Simulation summary

Rb3Fe2Cl8 (C2/m)
functional: r²SCAN+U+rVV10
volume: 29.6 Å³ per atom

ZrIr (#62)
functional: r2SCAN
elastic constant (C11): 199 GPa
elastic constant (C12): 153 GPa
elastic constant (C13): 161 GPa
elastic constant (C22): 298 GPa
elastic constant (C23): 175 GPa
elastic constant (C33): 249 GPa

Li₃Cu₄Ga₂ (#164)
functional: r2SCAN
states at the Fermi level: 0.28 per eV per atom

triclinic silver dimolybdate
functional: r2SCAN
bulk over shear modulus: 3.47
longitudinal sound speed: 3.82 km/s
transverse sound speed: 1.74 km/s
mean sound speed: 1.96 km/s
Debye temperature: 247 K
minimum lattice thermal conductivity: 0.72 W/(m K)

Er₃Rh₄Ge₁₃ (#223)
functional: r2SCAN
nearest neighbours (Rh–Ge): 2.47 Å
nearest neighbours (Ge–Ge): 2.61 Å
nearest neighbours (Er–Ge): 3.09 Å

LiPb₂InI₆ (#146)
functional: r²SCAN+rVV10
mean Bader charge (Li): 0.91 e
mean Bader charge (Pb): 1.02 e
mean Bader charge (In): 0.63 e
mean Bader charge (I): -0.60 e

C₁₆H₁₅ClN₂O₆ (#2)
functional: r²SCAN+rVV10
volume: 9.5 Å³ per atom

MgZr3N4 (I4/mmm)
functional: r2SCAN
interband ε2 (0.5 eV): 1.2
interband ε2 (0.75 eV): 0.44
interband ε2 (1 eV): 0.28
interband ε2 (1.25 eV): 0.44
interband ε2 (1.5 eV): 12
interband ε2 (2 eV): 5.0

Cs₄Re₆S₁₃ (#15)
functional: r²SCAN+rVV10
mean electron effective mass: 3.40 electron masses

BaIn2Bi (Cmcm)
functional: r²SCAN+rVV10
electrons per atom (filled shells, Ba 5p): 6.0
band centre from the Fermi level (filled shells, Ba 5p): -14.28 eV
electrons per atom (filled shells, In 5s): 1.2
band centre from the Fermi level (filled shells, In 5s): -5.50 eV
electrons per atom (filled shells, In 5p): 2.2
band centre from the Fermi level (filled shells, In 5p): -2.89 eV

FrK2TaPo4 (I-42m)
functional: r²SCAN+rVV10
hole mass (in the ab plane): 0.75 m_e
hole mass (along c): 0.63 m_e

KPbP (#186)
functional: r²SCAN+rVV10
band centre from the valence band top (filled shells, P 3p): -2.04 eV